{"compound": "HfTiPt₂W₂", "space_group": "Imm2", "method": "r²SCAN", "calculated density [g/cm³]": 15.85, "average nearest-neighbor distance ⟨dNN⟩ [angstrom]": 2.704, "lattice parameter a [angstrom]": 5.070, "unit cell dimension b [angstrom]": 5.277, "unit-cell edge length c [angstrom]": 7.705, "mean distance between the platinum site and the 6 closest atoms [angstrom]": 2.651}
{"compound": "Mo3Rh", "space_group": "P63/mmc", "method": "r²SCAN", "calculated density [g/cm³]": 10.68, "average nearest-neighbor distance ⟨dNN⟩ [angstrom]": 2.706, "lattice parameter a [angstrom]": 5.690, "unit-cell edge length c [angstrom]": 4.336, "mean distance between the molybdenum site and the 12 closest atoms [angstrom]": 2.778}
{"compound": "SnZrSSe₃", "space_group": "P3m1", "method": "r2SCAN+D3(BJ)", "calculated density [g/cm³]": 5.303, "average nearest-neighbor distance ⟨dNN⟩ [angstrom]": 2.659, "lattice parameter a [angstrom]": 3.764, "unit-cell edge length c [angstrom]": 12.22, "mean distance between the zirconium site and the 6 closest atoms [angstrom]": 2.685}
{"compound": "SbGaTe₃", "space_group": "P2₁/m", "method": "r2SCAN+D3(BJ)", "calculated density [g/cm³]": 5.907, "average nearest-neighbor distance ⟨dNN⟩ [angstrom]": 2.698, "lattice parameter a [angstrom]": 8.579, "unit cell dimension b [angstrom]": 4.301, "unit-cell edge length c [angstrom]": 9.128, "angle between the a and c axes of the conventional cell [deg]": 106.5}
{"compound": "PtGaAgZn", "space_group": "P4mm", "method": "r²SCAN", "calculated density [g/cm³]": 11.46, "average nearest-neighbor distance ⟨dNN⟩ [angstrom]": 2.728, "lattice parameter a [angstrom]": 2.869, "unit-cell edge length c [angstrom]": 7.711, "mean distance between the gallium site and the 12 closest atoms [angstrom]": 2.862}
{"compound": "MoSi₅Sn₆", "space_group": "P3m1", "method": "r²SCAN", "calculated density [g/cm³]": 4.715, "average nearest-neighbor distance ⟨dNN⟩ [angstrom]": 2.613, "unit-cell edge length c [angstrom]": 21.35, "mean distance between the tin site and the 4 closest atoms [angstrom]": 2.627}
{"compound": "ZrMo₅Ge₂", "space_group": "P-4m2", "method": "r²SCAN", "calculated density [g/cm³]": 9.459, "average nearest-neighbor distance ⟨dNN⟩ [angstrom]": 2.558, "lattice parameter a [angstrom]": 5.013, "unit-cell edge length c [angstrom]": 5.004, "mean distance between the zirconium site and the 14 closest atoms [angstrom]": 2.921}
{"compound": "Ge₆Se₂Te₃S", "space_group": "C2", "method": "GGA-PBEsol", "calculated density [g/cm³]": 5.866, "average nearest-neighbor distance ⟨dNN⟩ [angstrom]": 2.659, "lattice parameter a [angstrom]": 6.979, "unit cell dimension b [angstrom]": 12.47, "unit-cell edge length c [angstrom]": 6.989, "angle between the a and c axes of the conventional cell [deg]": 110.1}
{"compound": "Sc3Mn2Pd", "space_group": "P4/mmm", "method": "r²SCAN", "calculated density [g/cm³]": 5.189, "average nearest-neighbor distance ⟨dNN⟩ [angstrom]": 2.883, "lattice parameter a [angstrom]": 3.363, "unit-cell edge length c [angstrom]": 9.936, "average distance from the Sc site to the atoms in its nearest-neighbour shell [angstrom]": 3.076}
{"compound": "Cu2GaBTe3Se", "space_group": "P1", "method": "HSE", "calculated density [g/cm³]": 5.968, "average nearest-neighbor distance ⟨dNN⟩ [angstrom]": 2.304, "lattice parameter a [angstrom]": 5.761, "unit cell dimension b [angstrom]": 5.807, "unit-cell edge length c [angstrom]": 6.863, "mean shortest distance from Se to any other atom [angstrom]": 2.087}
{"compound": "HfSn3Zr4N2", "space_group": "Fmmm", "method": "r²SCAN", "calculated density [g/cm³]": 7.912, "average nearest-neighbor distance ⟨dNN⟩ [angstrom]": 2.424, "lattice parameter a [angstrom]": 8.675, "unit cell dimension b [angstrom]": 8.894, "unit-cell edge length c [angstrom]": 10.09, "mean distance between the tin site and the 2 closest atoms [angstrom]": 2.470}
{"compound": "SrGe₂Br₅Cl", "space_group": "Cm", "method": "r2SCAN+rVV10", "calculated density [g/cm³]": 3.958, "average nearest-neighbor distance ⟨dNN⟩ [angstrom]": 2.797, "lattice parameter a [angstrom]": 17.06, "unit cell dimension b [angstrom]": 4.150, "unit-cell edge length c [angstrom]": 7.996, "angle between the a and c axes of the conventional cell [deg]": 98.20}
{"compound": "Cd₃MgS₃Se", "space_group": "P3m1", "method": "r²SCAN", "calculated density [g/cm³]": 4.361, "average nearest-neighbor distance ⟨dNN⟩ [angstrom]": 2.526, "lattice parameter a [angstrom]": 4.171, "unit-cell edge length c [angstrom]": 13.56, "mean distance between the magnesium site and the 4 closest atoms [angstrom]": 2.490}
{"compound": "Zr4S2Se5Te", "space_group": "P3m1", "method": "r2SCAN+D3(BJ)", "calculated density [g/cm³]": 5.174, "average nearest-neighbor distance ⟨dNN⟩ [angstrom]": 2.664, "lattice parameter a [angstrom]": 3.776, "unit-cell edge length c [angstrom]": 24.73, "mean distance between the zirconium site and the 6 closest atoms [angstrom]": 2.685}
{"compound": "IrNiIn₄", "space_group": "P4/mmm", "method": "r²SCAN", "calculated density [g/cm³]": 9.579, "average nearest-neighbor distance ⟨dNN⟩ [angstrom]": 2.698, "lattice parameter a [angstrom]": 4.438, "unit-cell edge length c [angstrom]": 6.249, "mean distance between the indium site and the 10 closest atoms [angstrom]": 2.966}
{"compound": "BaYbB₂O₆", "space_group": "R-3", "method": "GGA-PBEsol", "calculated density [g/cm³]": 5.177, "average nearest-neighbor distance ⟨dNN⟩ [angstrom]": 1.587, "lattice parameter a [angstrom]": 5.199, "unit-cell edge length c [angstrom]": 17.60, "mean distance between the ytterbium site and the 6 closest atoms [angstrom]": 2.194}